First-principles data

crystal & space group & system & theory & remark & result \\
\hline
Al$_7$BN$_8$ & #8 & interstitial Au (Au$_\text{i}$), chemically ordered alloy & hybrid DFT (HSE06) & a lower state may be missing; spin-orbit coupling matters here, and is left out; less sure for a partly filled d or f shell; a charge may not be stable; the carriers may be the host's own; the host's gap may be too narrow; this method missed its lab check & transition level above valence band (-2/-3) 4.53 eV; transition level below conduction band (-2/-3) 0.52 eV \\
post-reaction complex of the ligand exchange InCl$_3$ + BBr$_3$ → InBrCl$_2$ + BBr$_2$Cl in the gas phase & - & in the singlet electronic state & ωB97X-D3(BJ) & - & entropy at 298 K and 1 bar relative to the separated reactants -143.4 J/(mol K); In-Br distance (additional bond between the two reactants) 2.83 Å; In-Br Mayer bond order (additional bond between the two reactants) 0.29; total Hirshfeld charge on the first reactant's atoms -0.02 e \\
t-Hf$_{0.5}$Zr$_{0.5}$O$_2$ (P42/nmc) with 1.56% C on the anion sites and 1.56% compensating O vacancies (per O site) & - & fully relaxed Hf$_{16}$Zr$_{16}$CO$_{62}$ supercell, one special quasi-random structure & hybrid DFT (HSE06) & not checked against measurements; the tetragonal cell is distorted, and is tetragonal only on average; the cell is held, and may deform if free & mean optical permittivity 4.70 \\
bare (111)-oriented silver surface & - & ordered monolayer of the phosphonic acid C2H7O3P (R-PO(OH)2 → RPO3H* + ½ H2, R = ethyl), 4.63 × 10¹⁴ molecules/cm², 1 per cell & optB88-vdW on rev-vdW-DF2 geometries & not checked against measurements & reaction energy per molecule (from the uncoated surface and the gas, negative if favourable) -1.36 eV \\
reaction ScI3* + SiH3* → ScI2* + SiH3I* on Sc/Si-terminated ScSi(010) (axes c < a < b) & - & - & RPBE//rev-vdW-DF2 & this method puts whole depositions too far uphill; a pose with a barely broken bond is lower & reaction energy (each species adsorbed separately) 1.65 eV \\
cleavage of the Ge-H bond of GeH$_2$(GeH$_3$)-H (a cluster model of germanium) by HF$_2$⁻ with NH$_4$⁺ in aqueous solution & - & microsolvated by 3 additional H2O, c(preassociated etchant) = 1 mol/L, direct path without an adduct & r2SCAN-D4/SMD//B3LYP-D4 & this method missed its lab check & Gibbs energy of the reactant complex relative to the separated reactants (25 °C) 22.3 kJ/mol; Gibbs energy of the transition state relative to the separated reactants (Ge-F forms, Ge-H breaks and H transfer, 25 °C) 114.5 kJ/mol; Gibbs energy of the product complex relative to the separated reactants (25 °C) 18.1 kJ/mol \\
gas-phase formation of In(CH$_3$)Cl$_2$ and CH$_4$ from In(CH$_3$)$_2$Cl and HCl by protonolysis & - & - & ωB97X-D3(BJ) & - & In-Cl distance (new bond in the first product) 2.31 Å; In-Cl Mayer bond order (new bond in the first product) 1.00; Hirshfeld charge on the In in the first product 0.64 e; H-C distance (new bond in the second product) 1.10 Å; H-C Mayer bond order (new bond in the second product) 1.00 \\
alpha-aluminum oxide & - & Ta substituting for Al (Ta$_\text{Al}$), charge state 0, 2 unpaired spins & DFT (r2SCAN) & - & on-site force constant of Ta (softest direction) 28.5 eV/Å²; on-site force constant of Ta (intermediate direction) 30.8 eV/Å²; on-site force constant of Ta (stiffest direction) 30.8 eV/Å² \\
Hf(MeCp)2(CH3) adsorbed on Si-terminated HfSi(210) (axes b < c < a) & - & - & r2SCAN+rVV10//rev-vdW-DF2 & the same calculation in rev-vdW-DF2 missed its lab check & formation energy (against Hf(s), CH4(g) and H2(g)) 10.99 eV \\
atomic I adsorbed on Si-terminated CoSi2(111) precovered with 1.3 iPr-amd per nm² & - & 1.49 nm² cell, iPr-amd: N,N'-diisopropylacetamidinate & RPBE//rev-vdW-DF2 & the same calculation in rev-vdW-DF2 missed its lab check on clean surfaces; the clean surface's cell may differ in width & change in adsorption energy from the clean surface (positive if weaker) 0.19 eV \\
previously adsorbate-free (110) face of GaAs loaded with 6.7 HBr per square nanometer & - & removal of one surface atom as GaBr(g), 1.35 nm^2 surface supercell & RPBE//r2SCAN+rVV10 & not checked against measurements; a rebuilt layer, which a real surface needn't reach; an upper bound & removal energy (at the easiest site found, with any ligands taken from the surface) 0.83 eV \\
a single Zn adatom on Al(110) & - & - & transition-state theory on r2SCAN+rVV10 & this method missed its lab check on barriers; the prefactor is assumed, and may be tenfold off & rate per path of exchange with a surface atom (25 °C) 55000 s⁻¹; rate per path of exchange with a surface atom (100 °C) 2e+06 s⁻¹; rate per path of exchange with a surface atom (250 °C) 1.2e+08 s⁻¹; rate per path of exchange with a surface atom (400 °C) 1.2e+09 s⁻¹ \\
amorphous phase of In-Ga-Zn-O with 1:2:1 cation stoichiometry & - & O atom (bonded to 1 In and 2 Ga; 2.74 Å from the defect) at an O vacancy (charge 0; the missing O was bonded to 2 In, 1 Ga and 1 Zn; nearest metals Zn at 1.7 Å, In at 2.1 Å, In at 2.1 Å, Ga at 2.5 Å and In at 3.3 Å) & DFT (r2SCAN) & such values missed their lab check; a learned potential made the glass & quadrupole coupling C_Q of ¹⁷O 5.77 MHz; field-gradient asymmetry η 0.47 \\
reaction Co(tmeda)* → Co(CH3N(CH2)CH2CH2N(CH3)CH3)* + H* on Al/Co-terminated CoAl(110) precovered with 5.5 AlCl per nm² & - & 0.91 nm² cell, tmeda: tetramethylethylenediamine & harmonic transition-state theory on r2SCAN+rVV10//rev-vdW-DF2 & the same calculation in rev-vdW-DF2 missed its lab check on clean surfaces' barriers; the energy of spin polarization is rev-vdW-DF2's; an adsorbed state may be short-lived; the slab's lower magnetic state isn't used & log10 of the forward rate constant in s⁻¹ (200 °C) 4.6; log10 of the forward rate constant in s⁻¹ (300 °C) 5.9; log10 of the forward rate constant in s⁻¹ (400 °C) 6.9; log10 of the backward rate constant in s⁻¹ (300 °C, per site at unit coverages) 1.3 \\
h-boron nitride & #194 & B vacancy next to Mg substituting for B (V$_\text{B}$–Mg$_\text{B}$), at the measured lattice, charge -2, atom: Mg with 4 N at 1.89 to 2.47 Å, part of the defect & DFT (r2SCAN) & - & Bader charge of Mg (ground state) 1.63 e \\
displacement of one H$_2$O from [Co(H$_2$O)$_6$]²⁺(aq) by C$_8$H$_4$O$_4$²⁻(aq) to form [Co(C$_8$H$_4$O$_4$)(H$_2$O)$_5$](aq) & - & ligand, in any protonation state: phthalate & r2SCAN-D4/SMD//B3LYP-D4 with 12 explicit outer waters & the same calculation in ωB97M-V/SMD missed its lab check; the method's mean absolute error on like measurements is 2.9 log units & log10 of the binding constant at 25 °C 3.7 \\
amorphous SiO2 with 4.1 OH per nm² & - & band of the antisymmetric Si-O stretch of O bonded to two Si (one mode per cell) at the reacting site before the step O-H* + O-SiH3* → (O)2SiH2* + H2 (earlier: SiH3(NiPr2) binds at O-H and loses NiPr2 as HNiPr2), 1.5 nm² cell & DFT (PBEsol) & not checked against measurements; one small patch, and a learned potential made the glass; rough, from few k-points & infrared intensity (per cell, summed over both in-plane directions) 280 km/mol \\
LaAlO$_3$ glass & - & reaction Al-O + HCl → Al-Cl + H-O of one molecule with one Al-O bond, one representative 1.73 Å bond forming angles of 84°, 118° and 131° at O, with 4 O ligands on the attacked Al and 2 Al and 2 La on the leaving O & r2SCAN on r2SCAN+rVV10 geometries & the same calculation in r2SCAN+rVV10 missed its lab check on reaction energies; a learned potential made the glass; other bonds change too; the search is unsure in glasses with a metal; the molecule falls apart with no barrier; the attacked bond doesn't fully break; includes a lasting rearrangement of the glass & reaction energy (from the free gas and the empty glass, negative if favourable) 1.03 eV \\
2H-aluminum nitride & - & interstitial H next to Zn substituting for Al (H$_\text{i}$–Zn$_\text{Al}$), charge -1, spin 1/2, about Cs symmetry, nucleus: N with 4 Al at 1.88 to 1.91 Å, 2.33 Å from the atom with the most spin & DD-PBE0 on HSE06 geometries & this charge is never the stable one & isotropic ¹⁴N hyperfine coupling a 8.56 MHz; axial ¹⁴N hyperfine coupling b (A∥ = a + 2b) 2.92 MHz; quadrupole coupling eQVzz/h of ¹⁴N -0.09 MHz; net spin on the atom (in its Voronoi cell) 0.052 electrons \\
In$_2$O$_3$ in the amorphous phase & - & In atom (bonded to 4 O; to 5 O without the defect; 2.31 Å from the defect) at an O vacancy with one H 2.6 Å away (charge -1; as H on metal; the missing O was bonded to 4 In; the metals nearest to the vacant site are In at 1.8 Å, In at 2.1 Å, In at 2.3 Å, In at 3.0 Å and In at 3.9 Å) & DFT (r2SCAN) & such values missed their lab check, which had only other elements; a learned potential made the glass; it may ionize in a larger cell; metals trap two of the electrons, and in HSE06 such forms are almost never as stable as charge +1 & quadrupole coupling C_Q of ¹¹⁵In -149 MHz; field-gradient asymmetry η 0.43 \\
β-Ga$_2$O$_3$ (space group C2/m) doped with 6.3×10²⁰ cm⁻³ Tl substituting for 1.67% of the Ga & - & neutral impurity under periodic boundary conditions, site surrounded by 6 O, site-symmetry group m (C$_s$), cell held at the undoped r2SCAN lattice, without spin-orbit coupling & LAK on r2SCAN geometries & not checked against measurements; another form is close in energy, and other methods may prefer it & dopant scattering potential for electrons (rms matrix element times cell volume, between states 0.56 Å⁻¹ apart and 0.92 eV from the band edge) 200 eV Å³ \\
hexagonal gallium nitride & - & B substituting for Ga next to Al substituting for Ga (B$_\text{Ga}$–Al$_\text{Ga}$), charge +1, spin 1/2, about Cs symmetry, nucleus: Al with 4 N at 1.88 to 1.89 Å, part of the defect, 1.89 Å from the atom with the most spin & PBEsol on HSE06 geometries & - & quadrupole coupling eQVzz/h of ²⁷Al 3.64 MHz; net spin on the atom (in its Voronoi cell) 0.001 electrons \\
amorphous phase of In-Ga-Zn-O with 2:1:3 cation stoichiometry & - & In atom (bonded to 4 O; 3.23 Å from the defect) at an O vacancy (charge 0; the missing O was bonded to 3 In and 1 Zn; nearest metals In at 1.7 Å, Zn at 1.9 Å, In at 2.5 Å, In at 2.6 Å and In at 3.2 Å) & DFT (r2SCAN) & such values missed their lab check, which had only other elements; a learned potential made the glass; includes a lasting rearrangement of the glass & quadrupole coupling C_Q of ¹¹⁵In -326 MHz; field-gradient asymmetry η 0.68 \\
Rh(cod)Cp adsorbed on Rh(211) precovered with 7.9 NH per nm² & - & 1.78 nm² cell, cod: 1,5-cyclooctadiene & rev-vdW-DF2 & - & longest Rh-C bond length within the adsorbate 2.30 Å; longest C-C bond length within the adsorbate 1.54 Å \\
Si at the Σ5 (210)[001] symmetric tilt boundary in body-centred cubic W & - & number of solute atoms per unit GB area = 1.11 nm⁻² & DFT (PBEsol) & the same calculation in r2SCAN missed its lab check & segregation energy from its most stable site in bulk W (negative if bound) (most stable site) -2.06 eV \\
hydroxylated m-HfO$_2$(001) (7.6 bridging OH nm⁻²) & - & recoil ejection of H from the surface, topmost H, bonded to 1 surface O atom, initial velocity along the outward normal, 1.06 nm² supercell, T = 0 K & r2SCAN molecular dynamics & not checked against measurements; a weaker kick sends it skimming sideways, and might free it in the end; from the kinematics of one elastic head-on hit from behind, so not a sputtering threshold & minimum He ion energy to give the threshold recoil 9.83 eV; minimum Ne ion energy to give the threshold recoil 34.9 eV; minimum Ar ion energy to give the threshold recoil 65.8 eV; minimum Kr ion energy to give the threshold recoil 134 eV; minimum Xe ion energy to give the threshold recoil 209 eV; minimum electron energy to give the threshold recoil 2.90 keV \\
Si3N4 on the polar faces of GaN & - & Ga atom (bonded to 3 N at 1.97 to 2.07 Å and 1 Ga at 2.76 Å; 1.8 Å from the defect's centre; 4.1 Å into the GaN from the interface at the N face (000-1) of GaN) at an N vacancy (charge -1; 3.3 Å into the GaN from the interface at the N face (000-1) of GaN) in a stack & HSE06 ΔSCF & atoms' shifts narrowly missed their lab check; one small model of the interface & core-level Ga 2p binding-energy shift (relative to the mean line inside the GaN without the defect) -0.60 eV \\
bare (0001)-oriented ruthenium surface & - & C atom (in CH3; bonded to 3 H, and to 3 Ru of the surface; one of 3 alike) of the adsorbed product of the step AlMe2* → AlMe* + Me* (earlier: AlMe3 monomer dissociates at its bond to Me), coverage 0.99 × 10¹⁴ cm⁻² & PBEsol ΔSCF on r2SCAN+rVV10 geometries & its lab check passed, but had no case like this; one Me had left the Al atom beforehand, which the equation doesn't show; the product may have lower forms & core-level C 1s binding energy (from the Fermi level, calibrated to one measured line) 284.35 eV \\
Ir & Fm-3m & randomly placed Nb atoms on Ir sites, 2.9 per 100 lattice sites & DFT (PBEsol) & - & density 22.2 g/cm³; volume change from the perfect crystal with as many sites (uncertain by 0.5 points or more) 0.6 % \\
hydroxylated (0001) surface of hexagonal La$_2$O$_3$ with 10.0 OH groups per nm² & - & adsorbed product of the step OH* + HCOOH → O2CH* + H2O, coverage 0.83 × 10¹⁴ cm⁻² & r2SCAN on r2SCAN+rVV10 geometries & one of several forms of this termination; the surface is metastable, as it has a lower form; the product may have lower forms & shift of the vacuum level by the adsorbate (relative to the adsorbate-free surface) 0.11 eV \\
indium and yttrium co-doped zinc blende AlN, 12.5 at.% In and 12.5 at.% Y on the cation sublattice & - & fully relaxed Al$_{36}$In$_6$Y$_6$N$_{48}$ supercell, one special quasi-random structure & HSE06 on r2SCAN+rVV10 geometries & not checked against measurements & highest filled level relative to the wurtzite phase's (aligned at the anions) -0.07 eV; lowest empty level relative to the wurtzite phase's (aligned at the anions) -0.16 eV \\
zircon-type ZrSiO$_4$ & - & O vacancy next to F substituting for O (V$_\text{O}$–F$_\text{O}$), charge 0, spin 1/2, about Cs symmetry, nucleus: Zr with 7 O at 2.08 to 2.29 Å and 1 F at 2.09 Å, 4.37 Å from the atom with the most spin & r2SCAN on HSE06 geometries & hardly checked against measurements for such a metal; this charge is never the stable one; much of the isotropic part may be the PAW potential's error; the isotropic part is numerically unsure by about 3 MHz; the orbital term is left out, and may be large; the isotropic part lacks core polarization; in a test radical the isotropic part was over 25% off the all-electron value & isotropic ⁹¹Zr hyperfine coupling a -8.77 MHz \\